compound  system  functional  remark  result
pristine (010) facet of β-phase Ga2O3  surface Ga atom (bonded to 3 O, and to Br of the adsorbate; 0.1 Å below the adsorbate-free surface's top heavy atom; Ga-O 1.76 to 1.87 Å, Ga-adsorbate Br 2.57 Å) beside reacted HBr (split into Br (on Ga) and H (on O)), at a coverage of 0.73/nm²  HSE06 ΔSCF on r2SCAN+rVV10 geometries  its lab check passed, but had no case like this; the surface is metastable, as it has a lower form; its calibration, in a metal, may not carry over; other products may be lower  core-level Ga 2p3/2 binding energy (from the vacuum level of the adsorbate-free surface, calibrated to one measured line) 1123.35 eV
Cu(111) (clean surface)  Ga atom (in BrGa; bonded to Br, and to 3 Cu of the surface) of reacted GaBr3 (split into BrGa (on Cu) and 2 × Br (on Cu)), at a coverage of 1.14/nm²  PBEsol ΔSCF on r2SCAN+rVV10 geometries  its lab check passed, but had no case like this; its calibration, in a metal, may not carry over; other products may be lower  core-level Ga 2p3/2 binding energy (from the Fermi level, calibrated to one measured line) 1116.84 eV
α-cristobalite SiO2(101) surface with 4.9 single silanol groups per nm²  Ga atom (in CH5GaN; bonded to N and C, and to 2 O of the surface) of the adsorbed product of the step O-GaMe2* + NH3 → O-GaMe(NH2)* + CH4 (earlier: GaMe3 binds at O-H and loses Me as CH4), at a coverage of 0.61/nm²  HSE06 ΔSCF on r2SCAN+rVV10 geometries  its lab check passed, but had no case like this; its calibration, in a metal, may not carry over; the product may have lower forms  core-level Ga 2p3/2 binding energy (from the vacuum level of the adsorbate-free surface, calibrated to one measured line) 1123.74 eV
bare (10-10) face of GaN  surface Ga atom (bonded to 3 N, and to N of the adsorbate; 0.1 Å below the adsorbate-free surface's top heavy atom) beside intact adsorbed HNMe2, at a coverage of 1.01/nm²  HSE06 ΔSCF on r2SCAN+rVV10 geometries  its lab check passed, but had no case like this; its calibration, in a metal, may not carry over  core-level Ga 2p3/2 binding energy (from the vacuum level of the adsorbate-free surface, calibrated to one measured line) 1121.78 eV